Ca5Au3 (space group P63/mcm) | r²SCAN | resistivity–mean free path product along the worst axis: 26.7 ×10⁻¹⁶ Ω m²
Y4SrS5 (space group C2/m) | r²SCAN | resistivity–mean free path product along the worst axis: 28.3 ×10⁻¹⁶ Ω m²
Mn2TlNaI8 (space group P-3) | r2SCAN+U+rVV10 | resistivity–mean free path product along the worst axis: 309 ×10⁻¹⁶ Ω m² | transport spin polarisation: 100 %
Ba2InBi3 (space group Pnma) | r2SCAN+rVV10 | resistivity–mean free path product along the worst axis: 137 ×10⁻¹⁶ Ω m²
Ir3Rh3Ta2 (space group Pmmm) | r²SCAN | resistivity–mean free path product along the worst axis: 14.9 ×10⁻¹⁶ Ω m²
Ga3Y2Ge2 (space group C2/m) | r²SCAN | resistivity–mean free path product along the worst axis: 21.7 ×10⁻¹⁶ Ω m²
RhY2 (space group C2/m) | r²SCAN | resistivity–mean free path product along the worst axis: 26.7 ×10⁻¹⁶ Ω m² | transport spin polarisation: 1 %
IrCo5 (space group C2/m) | r²SCAN | resistivity–mean free path product along the worst axis: 7.95 ×10⁻¹⁶ Ω m² | transport spin polarisation: 19 %